## CaLaAgSe3 (P21/m)
r2SCAN+rVV10 results
conduction-band density-of-states effective mass: 0.68 m_0
conduction-band effective DOS at room temperature: 1.4e+19 cm⁻³
spacing of the two lowest CBs: 0.41 eV
valence-band hole effective mass: 0.97 m_0
DOS effective mass m*_DOS (holes): 2.9 m_0
VB effective density of states at room temperature: 1.3e+20 cm⁻³

## Cs2Bi2PuS6 (C2/m)
r2SCAN+rVV10 results
energy above the ground-state hull: 2 meV atom⁻¹
E_coh per atom: 3.80 eV/atom
density: 5.31 g/cm3
energy of formation including the spin-orbit interaction: -1.126 eV/atom

## K6Au2HgO (C2/m)
r2SCAN results
mean net atomic charge of K from Bader analysis: 0.72 e
mean net atomic charge of Au from Bader analysis: -1.09 e
mean net atomic charge of Hg from Bader analysis: -0.59 e
mean net atomic charge of O from Bader analysis: -1.53 e

## AgScO2 (P63/mmc)
r2SCAN results
n(Ag 4d) per atom summed over filled states: 9.7
Ag 4d-band center vs. VBM (occupied states): -2.81 eV
n(Sc 3d) per atom summed over filled states: 1.2
Sc 3d-band center vs. VBM (occupied states): -3.23 eV
n(O 2p) per atom summed over filled states: 5.0
O 2p-band center vs. VBM (occupied states): -2.88 eV